Calculated properties

Formula, Case, Functional, Remark, Result
"aqueous conversion of [Fe(C2H6O7P2)(H2O)4] (octahedral, quintet, ligand bound by 2 phosphoryl O, protonated at alcohol O and phosphoryl O ×2) to [Fe(C2H6O7P2)(H2O)3] (octahedral, quintet, ligand bound by 1 alcohol OH and 2 phosphoryl O, protonated at coordinated alcohol O and phosphoryl O ×2)", "balanced by liquid water; ligand, in any protonation state: 1-hydroxyethane-1,1-diphosphonate", PBE0-D3(BJ)/SMD//B3LYP-D4 with no outer waters, not checked against measurements, ΔG° at 25 °C 5.3 kJ/mol
scission of surface-bound MoO(CH3)Cl2 into surface-bound MoOCl2 and CH3 on Mo(110), -, harmonic transition-state theory on RPBE//rev-vdW-DF2, "the barrier may be far too high, as the path may not begin at the reactant's lowest pose; further bonds break past the saddle", "lg(k_rev/s⁻¹) at 300 °C, site-normalised, unit coverages 4.1"
single gas-phase pair of neutral Al and Ru atoms, in the lowest electronic state located, scalar-relativistic r2SCAN, -, E_HOMO at R = 1.1 Å -3.82 eV; E_HOMO at R = 1.2 Å -4.25 eV; E_HOMO at R = 1.3 Å -3.68 eV; E_HOMO at R = 1.4 Å -3.95 eV; E_HOMO at R = 1.5 Å -4.02 eV; E_HOMO at R = 1.6 Å -3.81 eV
the reaction CH3CH* → CH3C* + H* on Si-terminated NiSi2(111), -, rev-vdW-DF2, this method missed its lab check, activation barrier relative to the adsorbed reactant 1.56 eV
A15 Mo3Ir, r2SCAN-optimized geometry, r2SCAN, the lattice has imaginary phonons at 295 K in one or more functionals, vF (Fermi-surface average) 3.67 ×10⁵ m/s
gas-phase abstraction Hf(N(CH3)2)4 + H → Hf(CH3NCH2)(N(CH3)2)3 + H2, -, r2SCAN-D4//ωB97X-D3(BJ), the same calculation in ωB97M-V missed its lab check on transition metals' reaction enthalpies, enthalpy of reaction at 298 K -74.0 kJ/mol
a-SiO2 with OH coverage of 4.1 nm⁻², "Cl atom (bonded to In; accepting an H bond from O) of intact adsorbed InCl3, at a coverage of 0.69/nm²", r2SCAN ΔSCF on r2SCAN+rVV10 geometries, "not checked against measurements; one small patch, and a learned potential made the glass; the surface is metastable, as it has a lower form", "Cl 2p3/2 core-level shift (CLS) from the line of Cl bound to In in gas-phase InCl3 -0.95 eV; initial-state contribution to the Cl 2p3/2 core-level shift relative to Cl bonded to In in gas-phase InCl3 -0.32 eV; Cl 2p3/2 BE shift due to final-state effects, referenced to Cl bound to In in InCl3 vapor -0.63 eV"
aluminum- and germanium-doped Pca2_1 Hf0.5Zr0.5O2 with the two dopants on 12.5% and 6.25% of the cation sites respectively and 3.12% of the O sites vacant for charge compensation, "stress-free cell, one SQS of composition Hf13Zr13Al4Ge2O62, uniform +P to -P reversal, polar ↔ spacer layers", r2SCAN+rVV10, not checked against measurements; the polar phase is strongly distorted; the band's highest image may be no saddle; another path to the same state is lower, ΔEsw (switching barrier) 27.5 meV per formula unit
"InGaZnO4 (amorphous, quench rate = 3 K/ps)", "Ga atom (bonded to 4 O at 1.79 to 1.92 Å), non-defective cell, melt-quench realization 5", HSE06 on r2SCAN geometries, "such values missed their lab check; a learned potential made the glass; the sign means little, as η is near 1", ⁷¹Ga C_Q -26.7 MHz
"La-doped m-HfO2 (P21/c), 6.25 cat% La, with 1.56% compensating O vacancies", "in-plane lattice fixed to the polar phase's (001) plane at +1% biaxial strain, most stable orientation of this phase, one Hf30La2O63 special quasirandom structure", PBEsol, not checked against measurements, calculated Eg (counting any defect levels) 3.62 eV
"SiHBr3/TiSi(210) (Si termination, lattice parameters b < c < a)", -, rev-vdW-DF2, "some starts fell apart, so it may be short-lived", "vibrational zero-point energy change accompanying adsorption -0.04 eV; q_Bader(ads) -0.88 e; ΔWF on adsorption, 0.97 nm² per adsorbate 0.37 eV; maximum harmonic vibrational wavenumber of the adsorbate 1449 1/cm"
polar o-phase (Pca21) Hf0.5Zr0.5O2 (100) film with 6 layers of metal ions and vacuum on both sides, "polar axis c, Hf and Zr in alternate planes, 1×2 cell, bare, doped with 1 Sr for Hf and 1 O vacancy per 51 Å² cell, dopants in the outermost cation layer at the face with the lower vacuum level before doping", LDA on r2SCAN+rVV10 geometries, the same calculation in r2SCAN+rVV10 missed its lab check, segregation energy from the film's middle (negative if favorable) -2.054 eV per Sr
adsorbate-free Ru(0001), "surface Ru atom (bonded to 9 Ru, and to 2 C of the adsorbate; level with the adsorbate-free surface's top heavy atom; one of 2 alike) beside intact adsorbed pyridine, at a coverage of 0.99/nm²", PBEsol ΔSCF on r2SCAN+rVV10 geometries, "its lab check passed, but had no case like this", "EB(Ru 3d5/2) (EF = 0, calibrated to one experimental line) 279.77 eV; Ru 3d5/2 binding energy shift relative to the substrate peak -0.23 eV"
CsCl-type RuAl, Ag at the Ru position, RPBE, not checked against measurements, "elastic dipole P, with Pij = P δij (positive for expansion of the host) 4.9 eV"
a 4-layer stack of WSe2 in AbA BcB CaC AbA stacking, "sites lettered from the bottom, anions in capitals, doped by two symmetric gates, carriers at 300 K, atoms held fixed", rev-vdW-DF2 with spin-orbit coupling, not checked against measurements, carrier fraction in layer 1 (counted from the bottom) at 0.3×10¹³ cm⁻² electron doping 0.31; carrier fraction in layer 2 (counted from the bottom) at 0.3×10¹³ cm⁻² electron doping 0.40; carrier fraction in layer 3 (counted from the bottom) at 0.3×10¹³ cm⁻² electron doping 0.23; carrier fraction in layer 4 (counted from the bottom) at 0.3×10¹³ cm⁻² electron doping 0.06; carrier fraction in layer 1 (counted from the bottom) at 1×10¹³ cm⁻² electron doping 0.31; carrier fraction in layer 2 (counted from the bottom) at 1×10¹³ cm⁻² electron doping 0.37
"amorphous multicomponent oxide with In, Ga and Zn cations in a mole ratio of 5:1:6", "In atom (bonded to 6 O; 3.50 Å from the defect) at an O vacancy holding two H (charge 0; as two H on metals; the missing O was bonded to 1 In and 3 Zn; nearest metals Zn at 1.9 Å, Zn at 1.9 Å, In at 2.1 Å, Zn at 2.2 Å and In at 3.6 Å)", HSE06 on r2SCAN geometries, "such values missed their lab check, which had only other elements; a learned potential made the glass", ¹¹⁵In nuclear quadrupole coupling constant (C_Q) -171 MHz
breaking of the Hf-O bond by H3PO4(aq) in hafnium silicate modeled as the cluster HfF3-OSi(OH)3, "microsolvated by 3 extra waters, 1 mol/L etchant, metal binds the entering ligand first", PBE0-D3(BJ)/SMD//B3LYP-D4, "this method missed its lab check; includes the metal's uptake of water; the metal may hold too few waters; forms with a further bridge, which can be much lower, were left out", "Gibbs free energy of association of the separated reactants into the reactant complex at 25 °C -72.4 kJ/mol; G(first intermediate) − G(separated reactants) at 25 °C (intermediate with the bond intact and a new non-water group on the metal) -37.5 kJ/mol; relative free energy of the bond-intact second intermediate bearing a new non-aqua ligand on the metal (25 °C, sum of isolated reactants set to zero) -92.9 kJ/mol; ΔG‡ for H transfer via TS3 measured from the separated reactants at 25 °C -76.3 kJ/mol; IM3 free energy (ΔG) measured from the separate reactants at 25 °C with a new group other than water attached to the metal before bond cleavage -79.9 kJ/mol; ΔG(separated reactants → product complex) at 25 °C -89.3 kJ/mol"
a free-standing (001) film of 10 cation layers cut from rutile (P42/mnm) TiO2, "at +2% biaxial strain, bare", r2SCAN+rVV10, not checked against measurements; the k-mesh can miss a band edge, depth of the bulk conduction band minimum below the higher of the two surface vacuum levels 3.70 eV; Eea relative to the bulk conduction-band edge (face with the lower vacuum energy) 3.66 eV
wurtzite ZnO with 25% Cd on the cation sublattice, "unstressed single-domain crystal, disorder represented by a single Zn36Cd12O48 quasirandom cell", HSE06, not checked against measurements, "piezoelectric modulus e33 1.25 C/m²; piezoelectric modulus e31 -0.57 C/m²; piezoelectric modulus e15 -0.44 C/m²; effective thin-film piezoelectric coefficient e31,f -1.25 C/m²"
"OH adsorbed on hydroxylated monoclinic HfO2(-111), with 2.3 terminal OH and 2.3 bridging OH per nm²", "coverage 0.76 × 10¹⁴ cm⁻², molecular state", r2SCAN+rVV10, not checked against measurements, adsorbate binding energy Eb (more negative = stronger binding) -1.78 eV
gas-phase dissociative electron attachment e⁻ + Ni(CO)3(PMe3) → Ni(CO)3⁻ + PMe3, -, PBE0-D3(BJ)//ωB97X-D3(BJ), not checked against measurements; the double hybrid and the other functionals disagree, thermodynamic threshold energy at 0 K 0.26 eV
amorphous form of Ga2O3, "Ga atom (with a share of the trapped electrons; neighbours O at 1.88, 1.94 and 1.95 Å; nearest metal Ga at 2.41 Å; 3.75 Å from the defect) at interstitial H (charge -1; as a hydroxyl; nearest metals Ga at 2.2 Å, Ga at 2.7 Å, Ga at 3.0 Å, Ga at 3.2 Å and Ga at 3.3 Å)", r2SCAN, "such values missed their lab check; a learned potential made the glass; metals trap two of the electrons, and in HSE06 such forms are almost never as stable as charge +1; includes a lasting rearrangement of the glass", ⁷¹Ga C_Q 26.6 MHz; quadrupole asymmetry parameter η 0.77
dissociation of adsorbed SiH3Cl into adsorbed SiH2Cl and H on Si/Ti-terminated C54 TiSi2(131) (a < b < c setting), -, harmonic transition-state theory on rev-vdW-DF2, this method missed its lab check on barriers; it probably has a faster way to split, "lg(k_fwd/s⁻¹) at 200 °C 13.0; lg(k_fwd/s⁻¹) at 300 °C 13.1; lg(k_fwd/s⁻¹) at 400 °C 13.1; lg(k_rev/s⁻¹) at 300 °C, site-normalised, unit coverages 10.7; log₁₀ of the surface reaction probability per collision from the gas phase at 300 °C 0.0"
bare rutile SnO2(110), "reaction HfCl4 → HfCl3* + Cl* (dissociative adsorption), 1.29 nm² cell", r2SCAN+rVV10, not checked against measurements; sensitive to the slab's thickness, "energy of adsorption before reaction, with negative values for bound states -3.27 eV; ΔE_rxn from the separated reactants to the product -4.23 eV"